DFT results

Rb2LiAlAs2 in Ibam, orthorhombic, (010)-oriented surface / DD-RSH-CAM, as a correction to r2SCAN+rVV10 / ionisation energy by DD-RSH-CAM: 2.04 eV / electron affinity by DD-RSH-CAM: -0.89 eV
Cu2ReCl6 in R-3, rhombohedral / r2SCAN+rVV10 / energy of formation: -0.80 eV per atom
Ca2CdZnAs2S in R3m / HSE06 / calculated least direct gap: 1.59 eV / calculated band gap with spin-orbit coupling: 1.49 eV
ScGaHfSe4 in P2_1/m, monoclinic / HSE06 / calculated band gap: 0.64 eV
Ti2CuZnSi2 in Pmn2_1, orthorhombic, (112)-oriented surface / r2SCAN / surface energy: 1.71 J/m²
MnFe2Ge2 in Pmma / r2SCAN / largest atomic moment: 3.51 μB / magnetisation: 0.00 T / size of the spin polarisation at Fermi level: 0.00 % / lead of parallel spins over the best other order: -28 meV per magnetic atom
HfTi3C3N in P2_1/m, monoclinic / r2SCAN / energy of formation: -1.25 eV per atom
AlV3O6 in R-3, rhombohedral, (0001)-oriented surface / r2SCAN / surface energy: 1.44 J/m²
Mo9Zn7Al20 in C2/m, monoclinic, (111)-oriented surface / r2SCAN / surface energy: 1.97 J/m²
Ga2Al7 in P-3m1, trigonal, (0001)-oriented surface / r2SCAN / surface energy: 0.40 J/m²
ordered Mg0.5Zn0.5S in P3m1, trigonal / r2SCAN / calculated band gap: 2.79 eV
Mg2Ni21B6 in Fm-3m, cubic / r2SCAN / calculated band gap: 0.00 eV
Bi7Te5 in P-3m1, trigonal / a learned potential, on slabs that it relaxed and DFT didn't / mean surface energy of the equilibrium shape, from slabs that a learned potential relaxed and DFT didn't: 0.36 J/m² / share of the equilibrium shape on its main form of face, from slabs that a learned potential relaxed and DFT didn't: 51 % / flatness of the equilibrium shape, from slabs that a learned potential relaxed and DFT didn't: 1.33 / elongation of the equilibrium shape, from slabs that a learned potential relaxed and DFT didn't: 1 / sphericity of the equilibrium shape, from slabs that a learned potential relaxed and DFT didn't: 0.90
BaPb6Cu2S8 in P4_332, cubic / r2SCAN / net moment: 0.00 μB per atom
Ni4Cu7Zn in P6_3, hexagonal, (0001)-oriented surface / r2SCAN (remark: on the NiCuZn side of (0001), with the saddle 0.39 eV below the gas) / barrier to splitting gaseous H2 in r2SCAN: 0 eV
KSi2P3 in P-4m2, tetragonal / r2SCAN / energy of formation: -0.29 eV per atom
HfPd5Bi2 in I4/mmm, (001) surface / r2SCAN / work function: 4.09 eV
CaMgS2 in I4_1/amd, tetragonal / r2SCAN / volume: 20.5 Å³ per atom
YNi11Si in C2/m, monoclinic / r2SCAN / volume: 11.8 Å³ per atom
ScZrBe2Si2 in P-3m1, trigonal / r2SCAN / mean energy of a set of vacancies: 2.58 eV
Y4ON in P21/m, (001) surface / r2SCAN / surface energy: 0.98 J/m²
BaNd2Co2Si2 in I4/mmm, tetragonal / r2SCAN+rVV10 (remark: 4f moments left out) / net moment: 0.00 μB per atom
CaSc2Se4 in P2/m, monoclinic / HSE06 with spin-orbit coupling / calculated band gap: 1.41 eV
HoGaO3 in Ia-3, cubic / r2SCAN / volume: 12.1 Å³ per atom
CaAl2ThO6 in P2_1/m, monoclinic / r2SCAN / hole self-trapping energy: 0.43 eV / depth of the self-trapped hole's level: 1.38 eV
In3Se4S in R-3m, rhombohedral / r2SCAN+rVV10 / bulk modulus: 32 GPa
calcia in Cmcm, orthorhombic, (130)-oriented surface / r2SCAN / ionization potential: 4.17 eV
Zr3CoAl5 in P-3m1, trigonal / r2SCAN / largest atomic moment: 1.39 μB / magnetisation: 0.00 T / size of the spin polarisation at Fermi level: 0.00 % / lead of parallel spins over the best other order: -7 meV per magnetic atom
Co2Ge3Te in P2_1/c, monoclinic, (100)-oriented surface, slab: large / the study of adsorption in BEEF-vdW (on RPBE's structures) / spread of the adsorption energy of H over BEEF-vdW's ensemble: 0.11 eV / spread of the adsorption energy of S over BEEF-vdW's ensemble: 0.14 eV / spread of the adsorption energy of H less that of S over BEEF-vdW's ensemble: 0.15 eV
ScNiCu in I4mm / r2SCAN / density: 6.49 g/cm³ / cohesive energy: 4.44 eV/atom / states at Fermi level: 0.704 per eV per atom
PtGe4 in Ccce, orthorhombic / r2SCAN / density: 9.07 g/cm³ / energy above competing phases: 161 meV/atom / cohesive energy: 4.27 eV/atom / states at Fermi level: 0.16 per eV per atom
Heusler Ru2TaGa in Fm-3m, cubic / r2SCAN / net moment: 0.00 μB per atom